Simulation summary

| crystal | symmetry | case | method | remark | result | measured |
|---|---|---|---|---|---|---|
| tetragonal Zr2TiN3 | I4/mmm | - | r²SCAN | - | density of states within about 0.4 eV of the Fermi level 0.377 states/eV per atom | - |
| orthorhombic CdPdO2 | Pmna | - | MACE-MPA-0 (machine-learned potential) | without LO-TO splitting | highest zone-center phonon frequency 540 cm-1 | - |
| cubic aluminum nitride (AlN) | F-43m | (110) face, 12.4 Å film | RPBE | - | ionization energy 5.45 eV | AlN (P63mc): ionisation energy = 9.5 eV (air-exposed epitaxial film, unchanged after sputter and anneal, synchrotron ARUPS) |
| tetragonal MgCdSe2 | I-42d | (110) face, 8.5 Å film | PBE+D3(BJ) | - | ionization energy 6.09 eV | - |